{"formula": "TaSb", "sg": "P213", "xc": "GGA-PBEsol", "DOS within ~0.2 eV of EF [states/eV per atom]": 0.726, "arithmetic mean of the Voigt and Reuss shear moduli [GPa]": 72.67, "E_VRH [GPa]": 189.3, "C11 [GPa]": 262.8, "C12 [GPa]": 108.3, "C44 [GPa]": 69.76}
{"formula": "Ag7F31Zr6", "sg": "R-3", "case": "+1% [11-20] uniaxial strain", "xc": "GGA-PBEsol", "theoretical smallest valence-to-conduction band gap at the same k-point [eV]": 2.658}
{"formula": "Co5Pd3", "sg": "R3m", "case": "at 2.5 GPa", "xc": "GGA-PBEsol", "net magnetization [μB per atom]": 1.2}
{"formula": "AuMnRh", "sg": "P4/nmm", "xc": "r²SCAN", "net magnetization [μB per atom]": 1.3}
{"formula": "RbSc2Se4Tl", "sg": "P-6m2", "xc": "HSE", "ρ [g cm⁻³]": 5.374, "average nearest-neighbor distance [Å]": 2.888, "lattice parameter along the a axis [Å]": 3.985, "length of lattice vector c [Å]": 15.62, "⟨d⟩ from the Sc site to its 6 NNs [Å]": 2.737}
{"formula": "Co4Ga3V", "sg": "P4/mmm", "xc": "PET-OMat-S (machine-learned potential)", "C44 [GPa]": 99.60, "ν_VRH": 0.339, "longitudinal wave velocity of the polycrystalline aggregate [km/s]": 5.431, "aggregate shear-wave velocity VS [km/s]": 2.681, "Debye temperature ΘD from the average sound velocity [K]": 390.9}
{"formula": "Hg2Mg3S4Se2Zn", "sg": "P1", "xc": "PET-OMAD-S (machine-learned potential)", "atomic volume [Å³ per atom]": 24}
{"formula": "ZnSe", "sg": "Fm-3m", "case": "at 2 GPa", "xc": "AM05", "DOS within ~0.2 eV of EF [states/eV per atom]": 0.350, "average vF [10⁵ m/s]": 4.881}
{"formula": "Mo2NbSe8V", "sg": "Pmm2", "xc": "HSE06+D3(BJ)", "theoretical energy band gap [eV]": 0.0}
{"formula": "Ru4SnZn3", "sg": "I4/mmm", "xc": "HSE", "theoretical energy band gap [eV]": 0.0}
{"formula": "TaAlGe", "sg": "Cmcm", "case": "on the lattice of HfAlGe", "xc": "r²SCAN", "DOS within ~0.2 eV of EF [states/eV per atom]": 0.294}
{"formula": "MoPd7", "sg": "P-6m2", "xc": "r²SCAN", "incompressibility [GPa]": 206}
{"formula": "A15 Cr3Rh", "xc": "HSE", "DOS within ~0.2 eV of EF [states/eV per atom]": 0.794}
{"formula": "W2CoIr", "sg": "Pmma", "xc": "GGA-PBEsol", "atomic volume [Å³ per atom]": 14}
{"formula": "SnSc6Te10", "sg": "R-3m", "xc": "r2SCAN+D3(BJ)", "formation energy per atom [eV atom⁻¹]": -1.3}
{"formula": "Ag2CaS2", "sg": "P-3m1", "case": "under 10 GPa", "xc": "LDA", "theoretical energy band gap [eV]": 0.8}